DFT results

formula, system, functional, remark, binding energy offset of the hafnium 4f7/2 photoemission peak from the substrate's own peak [eV]
"(001) facet of monoclinic-phase HfO₂, fluorinated to 7.6 bridging F per nm²", "surface Hf atom (bonded to 4 O and 2 F, and to O of the adsorbate; 1.0 Å below the adsorbate-free surface's top heavy atom) beside intact adsorbed acetylacetone (enol), coverage 0.95 per nm²", HSE06 ΔSCF on r2SCAN+rVV10 geometries, "its lab check passed, but had no case like this; one of several forms of this termination; the surface is metastable, as it has a lower form; less sure for a transition metal in a compound", 0.13